Within HSE06 on r²SCAN geometries, an O atom (bonded to 2 In, 1 Ga and 2 Zn; to 2 In, 1 Ga and 1 Zn without the defect; 3.22 Å from the defect) at interstitial H (charge -1; as H on metal; nearest metals Zn at 1.6 Å, Zn at 1.8 Å, In at 2.7 Å, Zn at 3.2 Å and Zn at 3.6 Å) in a-InGaZnO<sub>4</sub> obtained at a quenching rate of 270 K ps⁻¹ (remark: such values missed their lab check; a learned potential made the glass; the structure isn't a minimum in HSE06; usually not the lowest form at this charge) is found to have a ¹⁷O quadrupole coupling constant (C_Q) of 2.64 MHz.